DFT results

With r²SCAN+rVV10, we obtain for W lattice-matched in-plane to an Ag(100) substrate (1 ML) an E_vac − EF of 5.42 eV, a d_min between first-ML atoms and substrate Ag of 2.85 Å, a Bader charge q per atom, first atomic layer of 0.20 e, an abs(ms) per atom in the topmost layer, Hirshfeld partitioning of 0.00 Bohr magnetons and an εd − EF (top layer) of 0.06 eV.
With RPBE//rev-vdW-DF2, we obtain for the reaction H2* + Cl* → HCl* + H* on Mo/N-terminated β-Mo2N(001) (remark: not checked against measurements) a reaction energy E_rxn, non-interacting separate adsorbates of 1.54 eV.